An N atom (bonded to 2 C and Hf; N-C 1.45 Å, N-Hf 2.14 Å) of intact adsorbed Hf(NMe2)4 on Ru(0001) with 1 ML of H in fcc sites (0.99 nm⁻² coverage) was studied in r2SCAN ΔSCF on r2SCAN+rVV10 geometries (remark: not checked against measurements; partly dissociated, with a bond stretched by over 18%; a bond of the surface opens), where its chemical shift of the nitrogen 1s binding energy relative to N with 2 C and one Hf as neighbours in TDMAH vapour, with the surface's pre-adsorption work function added equals -0.77 eV, its initial-state N 1s binding-energy shift vs. N bound to 2 C and Hf in gas-phase TDMAH, after adding the adsorbate-free substrate's work function equals 1.79 eV and its final-state (screening) part of the N 1s shift (relative to N bonded to 2 C and Hf in gaseous Hf(NMe2)4, after adding the adsorbate-free surface's work function) equals -2.56 eV.
An N atom (bonded to 2 C and Ta; N-C 1.45 Å, N-Ta 2.08 Å) of intact adsorbed Ta(NMe2)5 on adsorbate-free Ir(111) (0.98 nm⁻² coverage) was studied in r2SCAN ΔSCF on r2SCAN+rVV10 geometries (remark: not checked against measurements; partly dissociated, with a bond stretched by over 18%; the hole is probably overscreened in this small cell; a charge-transfer final state, so the main line may lie higher), where its core-level N 1s binding-energy shift (relative to N bonded to 2 C and Ta in gaseous Ta(NMe2)5, 1.45, 1.45 and 2.04 Å from its heavy neighbours, after adding the adsorbate-free surface's work function) equals 0.37 eV and its final-state (screening) part of the N 1s shift (relative to N bonded to 2 C and Ta in gaseous Ta(NMe2)5, 1.45, 1.45 and 2.04 Å from its heavy neighbours, after adding the adsorbate-free surface's work function) equals -1.71 eV.
An N atom (bonded to 3 C, and to Si of the surface) of intact adsorbed NMe3 on pristine CoSi<sub>2</sub>(111) terminated by a complete Si–Co–Si triple layer (0.91 nm⁻² coverage) was studied in RPBE ΔSCF on r2SCAN+rVV10 geometries (remark: not checked against measurements), where its core-level N 1s binding-energy shift (relative to N bonded to 3 C in gaseous NMe3, after adding the adsorbate-free surface's work function) equals 0.96 eV.
An N atom (in C6H19AlN3; bonded to H, 2 C and Al; donating an H bond to O) of reacted Al(NMe2)3 (turned into C6H19AlN3 (with H from the slab, on O)) on (101)-oriented α-cristobalite SiO<sub>2</sub> with a single-silanol surface concentration of 4.9 × 10¹⁴ cm⁻² (0.61 nm⁻² coverage) was studied in PBEsol ΔSCF on r2SCAN+rVV10 geometries (remark: not checked against measurements; other products may be lower), where its N 1s BE shift referenced to N with 2 C and one Al as bonded neighbours in Al(NMe2)3 vapour equals 2.80 eV.
An N atom (in C6H18HfN3; bonded to 2 C and Hf; accepting an H bond from N; one of 3 alike) of the adsorbed product of the step N-H* + HfCp(NMe2)3 → N-Hf(NMe2)3* + CpH on β-Si3N4(0001) with 6.0 NH2 and 6.0 NH per nm² (coverage 0.67 per nm²) was studied in r2SCAN ΔSCF on r2SCAN+rVV10 geometries (remark: not checked against measurements; the product may have lower forms), where its XPS N 1s chemical shift referenced to N bonded to 2 C and one Hf in gaseous tris(dimethylamido)cyclopentadienylhafnium equals -1.65 eV, its initial-state term of the nitrogen 1s core-level shift (CLS), taking nitrogen bonded to 2 C and Hf in an isolated (C₅H₅)Hf[N(CH₃)₂]₃ molecule as zero equals -0.88 eV and its final-state contribution to the N 1s core-level shift relative to N bonded to 2 C and Hf in gas-phase HfCp(NMe2)3 equals -0.77 eV.
Within PBEsol ΔSCF on r2SCAN geometries, the V<sub>As</sub>-N<sub>As</sub> complex in zinc-blende GaAs (charge +1, atom: N with 4 Ga at 1.97 to 2.11 Å, part of the defect) (remark: such values missed their lab check; one k-point can split like atoms by about 0.3 eV) is found to have a ΔE<sub>B</sub>(N 1s) relative to N_As (q = 0) of 0.31 eV.
An N atom (bonded to 2 H and C, and to Al of the surface) of intact adsorbed aniline on a-Al<sub>2</sub>O<sub>3</sub> with OH coverage of 7.2 nm⁻² (0.90 nm⁻² coverage) was studied in HSE06 ΔSCF on r2SCAN+rVV10 geometries (remark: not checked against measurements; one small patch, and a learned potential made the glass; the surface is metastable, as it has a lower form), where its N 1s BE shift (ref. N bonded to 2 H and C in PhNH2 gas) equals 0.94 eV.
Within PBEsol ΔSCF on r2SCAN+rVV10 geometries, an N atom (bonded to H and 2 C; donating an H bond to O) of intact adsorbed imidazole on a-HfO<sub>2</sub> with OH coverage of 6.7 nm⁻² (0.84 nm⁻² coverage) (remark: not checked against measurements; one small patch, and a learned potential made the glass) is found to have a core-level N 1s binding-energy shift (relative to N bonded to H and 2 C in gaseous imidazole) of -1.00 eV.
Within PBEsol ΔSCF on HSE06 geometries, an N atom (bonded to 4 Si at 1.79 to 1.83 Å; 1.8 Å from the defect's centre; 5.6 Å into the amorphous Si3N4 from the interface) at a Si dangling bond (backed by three N) (charge +1; 6.4 Å into the amorphous Si3N4 from the interface) in a stack of SiO2 on Si3N4 (remark: atoms' shifts narrowly missed their lab check; one small model of the interface) is found to have a N 1s binding energy shift relative to the average inside the defect-free amorphous Si<sub>3</sub>N<sub>4</sub> of 1.85 eV, an initial-state contribution to the N 1s core-level shift relative to the mean line position inside defect-free amorphous Si<sub>3</sub>N<sub>4</sub> of 1.86 eV and a final-state contribution to the N 1s core-level shift relative to the mean line inside defect-free amorphous Si<sub>3</sub>N<sub>4</sub> of -0.01 eV.
C on B's site in BN (F-43m) (charge -1, atom: N with 1 C at 1.48 Å and 3 B at 1.54 Å, 1.5 Å from the defect) was studied in HSE06 ΔSCF on r2SCAN geometries (remark: such values missed their lab check), where its change in nitrogen 1s binding energy from its perfect-crystal value equals -0.20 eV.
Within PBEsol ΔSCF on HSE06 geometries, an N atom (bonded to 3 Ga at 1.93 to 1.97 Å and 1 Al at 1.98 Å; 3.5 Å from the defect's centre; 0.8 Å into the GaN from the interface at the N face (000-1) of GaN) at interstitial H (charge +1; 2.3 Å into the GaN from the interface at the N face (000-1) of GaN) in a stack of Al<sub>2</sub>O<sub>3</sub> on (0001)-oriented GaN (remark: atoms' shifts narrowly missed their lab check; one small model of the interface; the glass has partly ordered) is found to have a ΔE<sub>B</sub>(N 1s) with respect to the mean E<sub>B</sub> inside the GaN without the defect of 0.38 eV, an initial-state N 1s CLS vs. the mean line of the defect-free GaN interior of 0.25 eV and a N 1s final-state shift vs. the average peak position in the interior of the pristine GaN of 0.13 eV.
Within HSE06 ΔSCF, an N atom (bonded to 2 Si at 1.65 to 1.67 Å with an angle of 120°; 0.0 Å from the defect's centre; 0.8 Å into the amorphous Si3N4 from the interface) at an N dangling bond (backed by two Si) (charge -1; 0.8 Å into the amorphous Si3N4 from the interface) in a stack of Si3N4 on Si(111) (remark: atoms' shifts narrowly missed their lab check; one small model of the interface) is found to have a N 1s binding energy shift relative to the average inside the defect-free amorphous Si<sub>3</sub>N<sub>4</sub> of -2.91 eV.
Within PBEsol ΔSCF on HSE06 geometries, an N atom (bonded to 1 Al at 1.90 Å and 3 Ga at 1.92 to 1.99 Å; 2.3 Å from the defect's centre; 6.2 Å into the Al0.25Ga0.75N from the interface at the Ga face (0001) of GaN) at interstitial H (charge -1; 4.8 Å into the Al0.25Ga0.75N from the interface at the Ga face (0001) of GaN) in a stack of Al<sub>0.25</sub>Ga<sub>0.75</sub>N grown pseudomorphically on GaN(0001) (remark: atoms' shifts narrowly missed their lab check; one small model of the interface; the alloy is an ordered stand-in; includes this model's interface dipole) is found to have a ΔE<sub>B</sub>(N 1s) with respect to the mean E<sub>B</sub> inside the GaN without the defect of -0.58 eV, an initial-state N 1s CLS vs. the mean line of the defect-free GaN interior of -0.65 eV and a N 1s final-state shift vs. the average peak position in the interior of the pristine GaN of 0.07 eV.
Within HSE06 ΔSCF on r2SCAN geometries, N<sub>i</sub> in monoclinic ZrO<sub>2</sub> (charge +1, atom: N with 2 O at 1.46 to 1.51 Å and 2 Zr at 2.16 to 2.47 Å, part of the defect) (remark: such values missed their lab check) is found to have a ΔE<sub>B</sub>(N 1s) relative to N_O (q = -1) of 5.54 eV.
The H<sub>i</sub>-N<sub>O</sub> complex in InGaZnO<sub>4</sub> (P2/m) (Ga and Zn ordered in rows, charge 0, on the O site with 2 Ga at 1.90 Å and 2 Zn at 1.99 to 2.34 Å, atom: N with 1 H at 1.02 Å, 2 Ga at 1.92 Å and 1 Zn at 2.01 Å, part of the defect) was studied in PBEsol ΔSCF on r2SCAN geometries (remark: such values missed their lab check), where its ΔE<sub>B</sub>(N 1s) relative to N_O (q = -1) equals 1.48 eV.
An N atom (bonded to C and N, and to Ru of the surface) of intact adsorbed benzotriazole on clean RuAl(110) slab (1.00 nm⁻² coverage) was studied in RPBE ΔSCF on r2SCAN+rVV10 geometries (remark: not checked against measurements), where its core-level N 1s binding-energy shift (relative to N bonded to N and C in gaseous benzotriazole, after adding the adsorbate-free surface's work function) equals -1.15 eV.